DFT results

At the r²SCAN + a Boltzmann size-effect model level, L12 MgAg3 (Pm-3m) (averaged over orientations, single crystal with fully diffuse surfaces) (remark: not checked against measurements; its bulk resistivity comes from a calculation that missed its lab check) shows a resistivity at 295 K for a film thickness of 5 nm of 10.4 μΩ·cm, a resistivity at 295 K for a film thickness of 10 nm of 7.00 μΩ·cm, a resistivity at 295 K for a film thickness of 20 nm of 5.07 μΩ·cm and a resistivity at 295 K for a film thickness of 50 nm of 3.80 μΩ·cm.